| formula | symmetry | case | functional | remark | result | observed |
|---|---|---|---|---|---|---|
| MgZn4Se4Te | Imm2 | - | PBEsol | doubtful | mean clamped-ion dielectric constant 7.181; directionally averaged long-wavelength refractive index 2.680 | - |
| Al1 O5 S1 Sb1 Zn2 | P1 | - | r2SCAN+D3(BJ) | - | mean clamped-ion dielectric constant 4.709; directionally averaged long-wavelength refractive index 2.170 | - |
| Al2 Ba1 O4 | P6₃22 | - | LDA | - | mean clamped-ion dielectric constant 3.055; directionally averaged long-wavelength refractive index 1.748; Δn (ne − no) 0.012 | Al2 Ba1 O4 (P63): refractive index 1.683 (at 589 nm) |
| Al5 As4 In2 P3 | R3m | ε_biax = -1% in the (0001) plane | PBEsol | doubtful | mean clamped-ion dielectric constant 9.781; directionally averaged long-wavelength refractive index 3.127 | - |
| Al2 N5 Sc2 Y1 | R3m | - | EV93 | doubtful | mean clamped-ion dielectric constant 9.265; directionally averaged long-wavelength refractive index 3.044 | - |
| F4 K2 O1 S1 Te1 | Cm | - | r2SCAN+D4 | - | mean clamped-ion dielectric constant 2.331; directionally averaged long-wavelength refractive index 1.527 | - |
| Be1 Se1 Te1 Zn1 | Pmc2₁ | - | r²SCAN | - | mean clamped-ion dielectric constant 6.679; directionally averaged long-wavelength refractive index 2.584 | - |
| Br1 H1 Na2 O1 | P2₁/m | - | r2SCAN+D3(BJ) | - | mean clamped-ion dielectric constant 2.589; directionally averaged long-wavelength refractive index 1.609 | - |
| As1 Cd1 Hg1 I3 Zn1 | Pm | - | r²SCAN | doubtful | mean clamped-ion dielectric constant 5.913; directionally averaged long-wavelength refractive index 2.432 | - |
| InVO4 | I41/a | - | PBEsol | - | mean clamped-ion dielectric constant 5.977; directionally averaged long-wavelength refractive index 2.445; Δn (ne − no) -0.152 | - |
| Br6 Cl1 Cs1 | R3̄m | - | PBEsol+D3(BJ) | - | mean clamped-ion dielectric constant 4.859; directionally averaged long-wavelength refractive index 2.204 | - |
| La2YScO8 | Cm | - | PBEsol | - | mean clamped-ion dielectric constant 4.632; directionally averaged long-wavelength refractive index 2.152 | - |